At the DFT (LDA) level, Ti6AlSn (space group P4/mmm) (remark: doubtful: it includes the strain energy of another functional's geometry) shows an E_f of -0.3 eV/atom.
According to DFT-r2SCAN, rhombohedral Hf2ZrCN (space group R3m, no. 160) has a cell length a of 3.274 Å, a lattice constant c of 23.59 Å, a density ρ of 10.79 g/cm^3 and a mean nearest-neighbor separation of 2.275 Å.
According to DFT-PBEsol, hexagonal YInCu2O4 (space group P-6m2, no. 187) (superlattice, 2/2 stacking) has an elastic-constant Debye temperature T_D of 338.4 K.
At the DFT-PBEsol level, orthorhombic CaYIr2Ga (space group Imm2, no. 44) shows a lowest zone-center optical phonon frequency (negative if imaginary) of 90.19 cm^-1.
According to DFT-PBEsol, B2 ScPt has a mean density of states in a window of roughly ±0.4 eV centred on E_F of 0.642 states/eV per atom, a G_VRH of 44.58 GPa, a Hill-averaged Young's modulus of 121.8 GPa, a largest normal-mode wavenumber at the simulation cell's Brillouin-zone center of 232.1 cm^-1, a Poisson's ratio (Voigt–Reuss–Hill average) of 0.366 and a polycrystalline longitudinal sound velocity of 4.287 km/s.
At the TM level, cubic K2NbRuO6 (space group Fm-3m, no. 225) shows an E_f of -2.0 eV/atom.
At the PET-OMAD-S (machine-learned potential) level, rhombohedral GaAlP2 (space group R-3m, no. 166) (+3% (0001) biaxial strain, out-of-plane dimension fixed) shows an E(ε) − E(0) of 19.38 meV per atom and a mean in-plane stress σ_∥ (positive = tensile) of 4.701 GPa.
According to PET-MAD-S 1.6 (machine-learned potential), AgY2AsTe2 (space group I-4m2) (remark: without LO-TO splitting) has a highest phonon wavenumber at q = 0 (without LO–TO splitting) of 200 cm^-1.
According to PET-OMat-S (machine-learned potential), monoclinic Al4BAs3Sb2 (space group Cm, no. 8) has a G_VRH of 39.65 GPa, a Hill-averaged Young's modulus of 99.04 GPa, a Poisson's ratio (Voigt–Reuss–Hill average) of 0.249, a Vickers hardness H_V from an empirical formula of 5.988 GPa, a polycrystalline longitudinal sound velocity of 5.374 km/s and a transverse acoustic velocity v_T in polycrystalline form of 3.108 km/s.
According to r²SCAN0, ZnAlPSe (space group R3m) (+2.4% biaxial strain in the (0001) plane, other dimensions held) has a theoretical smallest direct gap of 3.785 eV.
According to EAM (force field), orthorhombic Ta6Ni3Pt (space group Amm2, no. 38) has a largest normal-mode wavenumber at the simulation cell's Brillouin-zone center of 201.2 cm^-1 and an alloy formation enthalpy from the I4/mmm parent compounds Ta3Ni2 and Ta3Pt2 of -11.42 meV per atom.
At the HSE06+D3 level, monoclinic Se2S (space group C2, no. 5) (under biaxial strain of -0.5% in the (010) plane) shows a theoretical E_gap of 2.5 eV.
According to DFT-HSE06, cubic BaPt4Mg (space group F-43m, no. 216) has a Poisson's ratio (Voigt–Reuss–Hill average) of 0.381, a polycrystalline longitudinal sound velocity of 3.649 km/s, a transverse acoustic velocity v_T in polycrystalline form of 1.602 km/s and an elastic-constant Debye temperature T_D of 201.0 K.
According to DFT-PBEsol, orthorhombic ZrCoZn (space group Cmcm, no. 63) (uniaxial [001] strain of -1.6%) (remark: without LO-TO splitting) has a highest phonon wavenumber at q = 0 (without LO–TO splitting) of 268 cm^-1.
According to DFT-r2SCAN, orthorhombic In4AlP4Sb (space group Imm2, no. 44) (uniaxial [010] strain of -0.75%) has a lowest zone-center optical phonon frequency (negative if imaginary) of 38.71 cm^-1.
According to DFT-PBEsol, monoclinic ZnPt5 (space group C2/m, no. 12) has an E_f of -0.2 eV/atom.